Calculated properties

TiCr3Al2C2 (space group P3m1) (-1.2% uniaxial strain along [11-20]) was studied in DFT (LDA), where its near-Fermi-level density of states (DOS, window half-width ≈ 0.2 eV) equals 0.594 states/eV per atom.
PbCsClBr<sub>2</sub> (space group P4/mmm, no. 123) was studied in PBE+D3, where its single-crystal elastic constant C13 equals 9.82 GPa, its single-crystal elastic constant C33 equals 61.57 GPa and its single-crystal elastic constant C44 equals 7.06 GPa.
Within SCAN, ordered Sn<sub>0.5</sub>Si<sub>0.5</sub>O<sub>2</sub> (space group F-43m, no. 216) is found to have a computed bandgap energy of 3.82 eV.
Within DFT (r2SCAN), ScLaO<sub>3</sub> (space group C2/m, no. 12) is found to have a m<sub>e</sub>* of 1.05 m0.
Within DFT-PBEsol, Zr2SiPb (space group Pmn21) is found to have a longest Si–X distance (X = first-shell neighbor) of 2.833 Å.
Within MACE-MPA-0 (machine-learned potential), Ti4Si3Ge (space group Fmmm) is found to have a bulk modulus B<sub>0</sub> of 119 GPa.
NbTiGe<sub>2</sub> (space group Pmm2, no. 25) was studied in WC, where its volume equals 16.3 Å^3/atom.
Within SevenNet-0+D3(BJ) (machine-learned potential), HgZn5S4Se2 (space group Cm) is found to have a min. optical phonon freq. at Γ (imag. as negative) of 33.03 1/cm.
Within GFN1-xTB (tight binding), CoNi3Si8 (space group Pmmm) (+2.4% uniaxial strain along [001]) is found to have a volume of 14.6 Å^3/atom.
Within DFT-PBE, TiHfSr<sub>2</sub>O<sub>6</sub> (space group Amm2, no. 38) is found to have a formation enthalpy of -3.27 eV/atom.
Within DFT-PBEsol, HfCo6Ge6 (space group P6/mmm) (-2.4% uniaxial strain along [1-100], other dimensions held) is found to have a near-Fermi-level density of states (DOS, window half-width ≈ 0.4 eV) of 0.728 states/eV per atom.
WZ AlAs (under biaxial strain of +1.5% in the (0001) plane) was studied in DFT-PBE, where its E<sub>strained</sub> − E<sub>unstrained</sub> equals 4.951 meV atom⁻¹ and its direction-averaged in-plane stress σ<sub>ip</sub> (positive for tension) equals 2.207 GPa.
TaW<sub>2</sub>N<sub>3</sub> (space group P-6m2, no. 187) was studied in DFT-PBE, where its volume equals 10.4 Å^3/atom.
Hg5S4Se (space group Cm) was studied in MACE-MPA-0 (machine-learned potential) (remark: without LO-TO splitting), where its top zone-centre optical mode equals 255 1/cm.
FeCuZn4 (space group P6/mmm) was studied in DFT-PBE, where its volume equals 13.6 Å^3/atom.
InGaP2 (space group P3m1) (-0.8% uniaxial strain along [0001]) was studied in PET-OMat-S+D3(BJ) (machine-learned potential), where its volume equals 22.7 Å^3/atom.
Within GLLB-SC, a sheet of Sn3S4Se2 (remark: doubtful) is found to have a m<sub>e</sub>* of 0.37 m0.
Within GW (G0W0 from PBE), tetragonal TiBaO<sub>3</sub> (space group P4mm, no. 99) (under biaxial strain of +1% in the (110) plane) is found to have a computed E<sub>g</sub>^dir of 3.832 eV. When unstrained TiBaO3 (tetragonal, P4mm) is measured, the smallest direct gap is 3.05 eV (single crystal, 298 K, from k^2 extrapolation, optical absorption edge).
Within MACE-MPA-0 (machine-learned potential), GaBAsSb (space group R3m, no. 160) is found to have a bulk modulus B<sub>0</sub> of 57 GPa.
Within hybrid DFT (HSE06), a nanosheet of GaIn<sub>3</sub>Te<sub>2</sub>Se<sub>2</sub> (remark: doubtful) is found to have an E<sub>vac</sub> − E<sub>CBM</sub> of 4.01 eV.
Within MACE-MPA-0+D3(BJ) (machine-learned potential), Ba2ZrTiO6 (space group P4mm) (-1.2% biaxial strain in the (001) plane) is found to have an E<sub>strained</sub> − E<sub>unstrained</sub> of 4.160 meV atom⁻¹ and a direction-averaged in-plane stress σ<sub>ip</sub> (positive for tension) of -3.657 GPa.
ZnTi<sub>3</sub> (space group Pm-3m, no. 221) was studied in DFT-PBE, where its bulk modulus B<sub>0</sub> equals 110 GPa.
Within DFT-PBE, ordered Hg<sub>0.25</sub>Zn<sub>0.75</sub>S (space group P-4m2, no. 115) (under biaxial strain of -2.4% in the (001) plane) is found to have a computed bandgap energy of 1.18 eV.
diamond (C) was studied in hybrid DFT (HSE06), where its computed bandgap energy equals 5.32 eV. In experiments on it, the band gap is 5.45 eV (diamond, undoped).